DFT results

r²SCAN+rVV10 predicts that the point defect V_O⁰ (site 8 of 8) in monoclinic lithium lanthanum titanium oxide (LiLa₃Ti₄O₁₂) (Cm) (40-atom simulation cell) has a density of states within about 0.4 eV of the Fermi level of 0.368 states/eV per atom.
HSE03 predicts that the point defect Ni_Rh (4-fold site) in tetragonal magnesium rhodium aluminum boride (Mg₂Rh₅AlB₂) (P4/mbm) (10% Ni doping) has a density of states within about 0.4 eV of the Fermi level of 0.215 states/eV per atom.
LDA predicts that the point defect V_Ru⁰ (4-fold site) in hexagonal calcium ruthenium phosphide (CaRu₆P₄) (P6̄m2) (33-atom simulation cell) (remark: doubtful: the average over energy may be far from the value at the Fermi level itself, and can even change the other way) has a density of states within about 0.4 eV of the Fermi level of 0.590 states/eV per atom.
r²SCAN+SOC predicts that a neutral Si-on-Ta antisite in ZrTiTa2Si8 (Amm2) (36-atom cell) has a density of states within about 0.4 eV of the Fermi level of 0.351 states/eV per atom.
rSCAN gives ZrTa4C3 (P63/mmc) a density of states within about 0.4 eV of the Fermi level of 0.460 states/eV per atom.
PBEsol predicts that Ga substituting for Mg in MgCuP (P63/mmc) (1 in 24) has a density of states within about 0.4 eV of the Fermi level of 0.113 states/eV per atom.
OFR2 gives Fe substituting for Mn in MnNi3 (P63/mmc) (1 in 6) a density of states within about 0.4 eV of the Fermi level of 0.950 states/eV per atom, a spin polarisation near the Fermi level of -19.33 %, a net spin moment of the cell of 30.9 μB and a largest spin moment on one atom of 3.411 μB.
r2SCAN gives W substituting for Ta in Ta3Sn (Pm-3n) (1 in 24) a density of states within about 0.4 eV of the Fermi level of 0.894 states/eV per atom.
LDA predicts that neutral antisite vanadium on the manganese sublattice in orthorhombic TiV₂Mn intermetallic (Immm) (36-atom simulation cell) has a density of states within about 0.4 eV of the Fermi level of 1.101 states/eV per atom.
PBEsol predicts that orthorhombic Co₂RuNiCu₃ intermetallic (Amm2) has a density of states within about 0.4 eV of the Fermi level of 1.155 states/eV per atom, a spin polarisation near the Fermi level of -4.44 %, a largest spin moment on one atom of 1.435 μB and an energy of mixing from Co3NiCu3 and Ru3NiCu3 in the I4mm structure of 37.25 meV/atom.
HSEsol gives the point defect V_Co⁰ in trigonal Hf₂CoCu₃Al₂ intermetallic (P3m1) (32-atom simulation cell) a density of states within about 0.4 eV of the Fermi level of 0.371 states/eV per atom.
HSE06 gives a neutral Au interstitial in Sr3Au4Al2 (C2/m) (27-atom cell) a density of states within about 0.4 eV of the Fermi level of 0.418 states/eV per atom.
vdW-DF-cx predicts that the point defect Oᵢ⁰ in tetragonal IrRh₈ intermetallic (I4/mmm) (27-atom simulation cell) has a density of states within about 0.4 eV of the Fermi level of 1.276 states/eV per atom.
rev-vdW-DF2 predicts that tetragonal RuIrCu₂Al₈ intermetallic (P422) has a density of states within about 0.4 eV of the Fermi level of 0.437 states/eV per atom.
PBEsol predicts that monoclinic Al₁₀Co₄Ir₃NiPt₂ (Cm) has a density of states within about 0.4 eV of the Fermi level of 0.463 states/eV per atom, a spin polarisation near the Fermi level of 4.66 % and a largest spin moment on one atom of 0.770 μB.
HSE06 predicts that the point defect V_Ag⁰ in monoclinic Sr₂PdAg intermetallic (P2₁/m) (32-atom simulation cell) has a density of states within about 0.4 eV of the Fermi level of 0.418 states/eV per atom.
HSE06 predicts that the point defect V_La⁰ (14-fold site) in tetragonal Mg₃La₄Ag intermetallic (P4/mmm) (32-atom simulation cell) has a density of states within about 0.4 eV of the Fermi level of 0.815 states/eV per atom.
r2SCAN predicts that the point defect W_Mo (next to 2 N) in tetragonal CMo₃N₃Ta₃ (P4mm) (1 out of 12) has a density of states within about 0.4 eV of the Fermi level of 0.379 states/eV per atom.
SOGGA predicts that the point defect H_O (6-fold site) in orthorhombic strontium copper oxide (SrCu₂O₃) (Pmmn) (1 out of 24) has a density of states within about 0.4 eV of the Fermi level of 0.309 states/eV per atom.
HSE06 predicts that the point defect Na_Ir in L12 Ir₃Nb (1 out of 24) has a density of states within about 0.4 eV of the Fermi level of 0.309 states/eV per atom.
HSE06 gives the point defect Ga_Si (next to 3 Ge, 3 Mo, 2 Si and 2 Ta) in monoclinic Ge₄Mo₃Si₄Ta (Pm) (1 out of 8) a density of states within about 0.4 eV of the Fermi level of 0.208 states/eV per atom.
PBEsol predicts that the point defect V_Pt⁰ (site 3 of 4) in tetragonal La₂MnPt₉ intermetallic (P4/mmm) (24-atom simulation cell) has a density of states within about 0.4 eV of the Fermi level of 0.685 states/eV per atom, a spin polarisation near the Fermi level of 11.74 %, a net spin moment of the cell of 8.739 μB and a largest spin moment on one atom of 3.824 μB.
r2SCAN gives the point defect Zn_In in tetragonal Ti₂In intermetallic (I4/mmm) (1 out of 9) a density of states within about 0.4 eV of the Fermi level of 0.828 states/eV per atom.
r²SCAN+SOC gives trigonal Ir₂Cu₃Al₃ intermetallic (P3m1) a density of states within about 0.4 eV of the Fermi level of 0.346 states/eV per atom.